Computed values

Calculations on molybdenum at the zirconium position (Mo_Zr) in polar orthorhombic O2Zr with HSE06 yield a distance from the Mo atom to its nearest neighbour, O (charge -4) of 2.10 Å and a displacement of the Mo atom from the lattice site (charge -4) of 0.75 Å.

With r²SCAN, we obtain for molybdenum at the cerium position (Mo_Ce) in fluorite CeO2 (remark: this charge state isn't settled) a distance from the Mo atom to its nearest neighbour, O (charge +3) of 1.81 Å and a displacement of the Mo atom from the lattice site (charge +3) of 0.09 Å.

With DD-RSH-CAM, we obtain for interstitial Mo in α-Al2O3 (space group R-3c) a distance from the Mo atom to its nearest neighbour, O (charge +6) of 1.73 Å, a distance from the Mo atom to its nearest neighbour, O (charge +2) of 2.07 Å, a distance from the Mo atom to its nearest neighbour, O (charge +1) of 2.11 Å, a distance from the Mo atom to its nearest neighbour, O (charge 0) of 2.17 Å, a distance from the Mo atom to its nearest neighbour, O (charge -2) of 2.16 Å and a distance from the Mo atom to its nearest neighbour, O (charge -4) of 2.16 Å.

Calculations on a molybdenum interstitial (Mo_i) in zircon-type HfO4Si with HSE06 yield a distance from the Mo atom to its nearest neighbour, O (charge -2) of 2.15 Å and a distance from the Mo atom to its nearest neighbour, O (charge -4) of 2.16 Å.

With r²SCAN, we obtain for molybdenum at the tantalum position (Mo_Ta) in ferroelectric LiO3Ta (space group R3c) a distance from the Mo atom to its nearest neighbour, O (charge 0) of 1.82 Å, a displacement of the Mo atom from the lattice site (charge 0) of 0.04 Å, a distance from the Mo atom to its nearest neighbour, O (charge -1) of 1.95 Å, a displacement of the Mo atom from the lattice site (charge -1) of 0.05 Å, a distance from the Mo atom to its nearest neighbour, O (charge -2) of 2.05 Å and a displacement of the Mo atom from the lattice site (charge -2) of 0.08 Å.

Calculations on molybdenum at the tellurium position (Mo_Te) in alpha-O2Te (space group P41212) with r²SCAN yield a distance from the Mo atom to its nearest neighbour, O (charge +2) of 1.71 Å, a displacement of the Mo atom from the lattice site (charge +2) of 0.15 Å, a distance from the Mo atom to its nearest neighbour, O (charge 0) of 1.69 Å, a displacement of the Mo atom from the lattice site (charge 0) of 0.24 Å, a distance from the Mo atom to its nearest neighbour, O (charge -1) of 1.72 Å and a displacement of the Mo atom from the lattice site (charge -1) of 0.12 Å.

Calculations on interstitial Mo in α-quartz GeO2 (space group P3121) with r²SCAN yield a distance from the Mo atom to its nearest neighbour, O (charge +6) of 1.73 Å, a distance from the Mo atom to its nearest neighbour, O (charge +5) of 1.80 Å, a distance from the Mo atom to its nearest neighbour, O (charge +4) of 1.85 Å, a distance from the Mo atom to its nearest neighbour, O (charge +3) of 1.75 Å, a distance from the Mo atom to its nearest neighbour, O (charge +2) of 1.70 Å and a distance from the Mo atom to its nearest neighbour, O (charge +1) of 1.68 Å.

With DD-RSH-CAM, we obtain for Mo on Ti's site in tetragonal BaTiO3 (space group P4mm) (remark: the perfect host is probably unstable at 0 K) a distance from the Mo atom to its nearest neighbour, O (charge +2) of 1.78 Å, a displacement of the Mo atom from the lattice site (charge +2) of 0.05 Å, a distance from the Mo atom to its nearest neighbour, O (charge +1) of 1.85 Å, a displacement of the Mo atom from the lattice site (charge +1) of 0.07 Å, a distance from the Mo atom to its nearest neighbour, O (charge -1) of 2.09 Å and a displacement of the Mo atom from the lattice site (charge -1) of 0.12 Å.

With DD-RSH-CAM, we obtain for a molybdenum interstitial (Mo_i) in HfO2 (space group P42/nmc) (remark: this charge state isn't settled) a distance from the Mo atom to its nearest neighbour, O (charge +6) of 1.81 Å, a distance from the Mo atom to its nearest neighbour, O (charge +5) of 1.98 Å, a distance from the Mo atom to its nearest neighbour, O (charge +3) of 2.09 Å, a distance from the Mo atom to its nearest neighbour, O (charge +2) of 2.11 Å, a distance from the Mo atom to its nearest neighbour, O (charge +1) of 2.12 Å and a distance from the Mo atom to its nearest neighbour, O (charge 0) of 2.09 Å.